RPBE//r2SCAN+rVV10 gives the etch step (*Si)2SiCl2 + Cl(g) → (*Si)SiCl3 + *Si• (Cl• breaking the Si-Si back bond; once the site has reacted with 1 Cl2) on Si(111):Cl with one Cl per top Si (1.15 nm² surface cell) (remark: r2SCAN+rVV10 missed its lab check on barriers; an adsorbed atom starts beneath the surface; includes the strain of a crowded layer; semilocal DFT tends to lower or remove radicals' barriers) an activation barrier (from the adsorbed state) of 0.55 eV. RPBE//r2SCAN+rVV10 gives the etch step *CoF + *F → CoF2(g) (the Co is an adatom, and takes F from the terrace) on Co(0001) with 1.2 F/nm² on the terrace (0.84 nm² surface cell) (remark: not checked against measurements; the initial surface has a lower form; the product is barely a minimum) a reaction energy (to the adsorbed products, before desorption) of 0.37 eV. DFT (PBEsol) gives the Co monomer on Cu(100) with a quarter of the first-layer atoms replaced by Cr (remark: the same calculation in r2SCAN+rVV10 missed its lab check on metal adatoms; the added element's arrangement is assumed) an adsorption energy from the free atom (negative if bound) of -4.044 eV. r2SCAN meta-GGA gives an O atom (bonded to 2 In and 2 Zn; 2.68 Å from the defect) at an O vacancy holding two H (charge 0; as two H on metals; the missing O was bonded to 2 In and 2 Zn; nearest metals Zn at 1.9 Å, In at 2.2 Å, In at 2.5 Å, Zn at 2.7 Å and Zn at 3.6 Å) in amorphous indium zinc oxide with an atomic In:Zn ratio of 1:5 (remark: not checked against measurements; a learned potential made the glass; with the core hole its sign may differ) an initial-state O 1s binding-energy shift (relative to its element's mean in the defect-free film) of 0.01 eV and an initial-state O 1s binding-energy shift (relative to the same atom without the defect) of -0.15 eV.